When Cd$_{3}$PBi (space group Cmme, orthorhombic) (at 1 GPa) is calculated with DFT (PBEsol), the maximum distance from Bi to its first-shell neighbors is 3.293 Å and the ΔV/V is -2.006 %.
When SnSi$_{11}$ (space group C222, orthorhombic) ((001) in-plane biaxial strain of +1.6%) is calculated with DFT (PBEsol), the average volume per atom is 16.4 Å³ per atom.